First-principles data

At the HSE06 level, a neutral Se vacancy (VSe) (site 1 of 3) in BaAg₂GeSSe₃ in P1, triclinic (relative to the pure elements, supercell of 32 atoms) (remark: doubtful: it includes the strain energy of another functional's geometry) shows a ΔEf of 1.82 eV. At the SevenNet-0 (machine-learned potential) level, a neutral N vacancy (VN) (next to 1 Ta and 5 Zr) in Zr₃TaN₂ in Cmcm, orthorhombic (relative to the pure elements, supercell of 24 atoms) shows a ΔEf of 3.27 eV. According to HSE06, a neutral Nb-on-Zr antisite in ZrNbMo in Imma (36-atom cell, from the pure elements) (remark: doubtful: it includes the strain energy of another functional's geometry) has a ΔEf of 0.24 eV. According to r2SCAN, a neutral W vacancy (VW) (next to 2 Ti and 12 W) in Ti₃W₅ in C2/m, monoclinic (supercell of 24 atoms, under titanium-rich conditions) has a ΔEf of 4.46 eV. At the HSE06 level, a neutral Ca vacancy (VCa) in potassium calcium chloride (KCaCl₃) in Cmcm, orthorhombic (relative to the pure elements, supercell of 30 atoms) (remark: doubtful: it includes the strain energy of another functional's geometry) shows a ΔEf of 9.83 eV. At the HSE06 level, neutral interstitial Zr (Zrᵢ) in Zr₂N₂O in I4/mmm, tetragonal (relative to the pure elements, supercell of 25 atoms) (remark: doubtful: it includes the strain energy of another functional's geometry) shows a ΔEf of 2.35 eV. According to r²SCAN+D3(BJ), a neutral Ge vacancy (VGe) (site 2 of 2) in germanium carbide (GeC) in P2/m, monoclinic (supercell of 32 atoms, under germanium-rich conditions) (remark: doubtful: the cell, or its vacuum, may be too small for this result) has a ΔEf of 2.78 eV. According to LDA, a neutral Ni antisite on the Mo site (NiMo) (6-fold site) in Mo₉NiSi₆ in C2, monoclinic (relative to the pure elements, supercell of 32 atoms) (remark: doubtful: it includes the strain energy of another functional's geometry) has a ΔEf of -0.61 eV. At the r2SCAN level, a neutral Hf vacancy (VHf) (next to 3 C and 3 N) in Hf₈C₅N₃ in R3̄m, rhombohedral (relative to the pure elements, supercell of 32 atoms) shows a ΔEf of 5.58 eV. At the r2SCAN level, a neutral Zn vacancy in Sc3Cu2Zn in P-3m1 (36-atom cell, from the pure elements) shows a ΔEf of 1.44 eV. At the HSE06 level, a neutral Al vacancy (VAl) (9-fold site) in Ir₂Cu₃Al₃ in P3m1, trigonal (relative to the pure elements, supercell of 32 atoms) (remark: doubtful: it includes the strain energy of another functional's geometry) shows a ΔEf of 2.40 eV. At the HSE06 level, a neutral Pt antisite on the vanadium site (Pt(V)) in V₂Pt₃ in I4/mmm, tetragonal (supercell of 25 atoms, under platinum-rich conditions) (remark: doubtful: it includes the strain energy of another functional's geometry) shows a ΔEf of -0.52 eV. According to rMS-RPBEl, a neutral Pt vacancy (VPt) in Pt₃In₈Ga in Pm3̄m, cubic (relative to the pure elements, supercell of 24 atoms) (remark: doubtful: it includes the strain energy of another functional's geometry) has a ΔEf of 2.01 eV. According to r²SCAN+SOC, a neutral Ti antisite on the Pt site (TiPt) (site 1 of 4) in TiPt₉Pd₂ in P4/mmm, tetragonal (relative to the pure elements, supercell of 24 atoms) (remark: doubtful: it includes the strain energy of another functional's geometry) has a ΔEf of -1.04 eV. At the r2SCAN level, a neutral Al antisite on the Y site (AlY) in YRhAl₅ in P4/mmm, tetragonal (relative to the pure elements, supercell of 56 atoms) (remark: doubtful) shows a ΔEf of 3.39 eV. According to HSE06, neutral interstitial La (Laᵢ) in La₆Ga₂NO in Fm3̄m, cubic (relative to the pure elements, supercell of 30 atoms) (remark: doubtful: it includes the strain energy of another functional's geometry) has a ΔEf of 3.70 eV.